[r2SCAN meta-GGA] monoclinic hafnium(IV) oxide in P21/c, no. 14, Fe interstitial, in its lowest form at each charge (remark: the supercell may bias an open shell's anisotropy; not checked against measurements): lowest principal value of the elastic dipole (positive if it expands the crystal) (charge +3, Fermi level at the valence band top) = 2.9 eV, middle principal value of the elastic dipole (positive if it expands the crystal) (charge +3, Fermi level at the valence band top) = 9.3 eV, highest principal value of the elastic dipole (positive if it expands the crystal) (charge +3, Fermi level at the valence band top) = 17.7 eV